DFT results

1. monoclinic BaAs2 in Pc, #7: r2SCAN+rVV10 ρ_calc 5.40 g cm⁻³, E_hull (compound itself excluded from the hull) -3 meV atom⁻¹, cohesive energy per atom 3.77 eV/atom
2. Ti3Zn2In2 in Cmmm: r2SCAN ρ_calc 6.89 g cm⁻³, E_hull (compound itself excluded from the hull) 24 meV atom⁻¹, cohesive energy per atom 3.37 eV/atom, total DOS at the Fermi energy 0.47 per eV per atom
3. tetragonal PrZnSbO in P4/nmm, #129: HSE06 ρ_calc 6.73 g cm⁻³, E_hull (compound itself excluded from the hull) -66 meV atom⁻¹
4. orthorhombic CaNi in Cmcm, #63: r2SCAN ρ_calc 3.75 g cm⁻³, E_hull (compound itself excluded from the hull) 47 meV atom⁻¹, cohesive energy per atom 3.44 eV/atom, total DOS at the Fermi energy 0.50 per eV per atom
5. monoclinic Hf8As16H in Pm, #6, without spin polarization: r2SCAN ρ_calc 9.62 g cm⁻³, cohesive energy per atom 4.74 eV/atom, total DOS at the Fermi energy 0.165 per eV per atom
6. tetragonal ZnBeS2 in I-42d, #122: r2SCAN ρ_calc 3.42 g cm⁻³, E_hull (compound itself excluded from the hull) 13 meV atom⁻¹, cohesive energy per atom 3.88 eV/atom
7. tetragonal BaS3 in P-421m, #113: r2SCAN+rVV10 ρ_calc 3.94 g cm⁻³, E_hull (compound itself excluded from the hull) -53 meV atom⁻¹, cohesive energy per atom 4.17 eV/atom; vs lab value: density = 3.94 g/cm³ (single crystal, X-ray density, X-ray diffraction)
8. tetragonal CaH in P4/nmm, #129: rev-vdW-DF2 ρ_calc 1.67 g cm⁻³, E_hull (compound itself excluded from the hull) 27 meV atom⁻¹, total DOS at the Fermi energy 0.49 per eV per atom
9. Cu2InBS4 in I-4: r2SCAN ρ_calc 4.53 g cm⁻³, E_hull (compound itself excluded from the hull) 27 meV atom⁻¹, cohesive energy per atom 4.03 eV/atom
10. triclinic Ca4AlZr4Ge7O28 in P1, #1: r2SCAN ρ_calc 4.22 g cm⁻³, E_hull (compound itself excluded from the hull) 54 meV atom⁻¹, cohesive energy per atom 5.91 eV/atom
11. rhombohedral Ta3C in R-3m, #166: PBEsol ρ_calc 15.55 g cm⁻³, E_hull (compound itself excluded from the hull) 100 meV atom⁻¹, total DOS at the Fermi energy 0.46 per eV per atom
12. arsenopyrite-type RhP2 in P21/c: r2SCAN ρ_calc 6.04 g cm⁻³, E_hull (compound itself excluded from the hull) -38 meV atom⁻¹, cohesive energy per atom 4.81 eV/atom; vs lab value: density = 6.12 g/cm³ (arsenopyrite, 298 K)
13. rhombohedral BaHf(BO3)2 in R-3c, #167: r2SCAN ρ_calc 5.53 g cm⁻³, E_hull (compound itself excluded from the hull) -35 meV atom⁻¹, cohesive energy per atom 6.99 eV/atom
14. orthorhombic Sr2Ag2Al in Fdd2, #43: PBEsol ρ_calc 5.24 g cm⁻³, E_hull (compound itself excluded from the hull) 9 meV atom⁻¹, total DOS at the Fermi energy 0.81 per eV per atom
15. monoclinic Ag2CdSiTeSe3 in Cm, #8: r2SCAN+rVV10 ρ_calc 5.64 g cm⁻³, E_hull (compound itself excluded from the hull) 62 meV atom⁻¹, cohesive energy per atom 3.23 eV/atom
16. orthorhombic Co2RuSn3 in Pmma, #51: r2SCAN ρ_calc 8.82 g cm⁻³, E_hull (compound itself excluded from the hull) 110 meV atom⁻¹, cohesive energy per atom 4.24 eV/atom, total DOS at the Fermi energy 0.46 per eV per atom